First-principles data

crystal; symmetry; theory; CBM effective mass [m_e]
GaAl3As2Sb2; P-4m2, #115; LDA; 0.06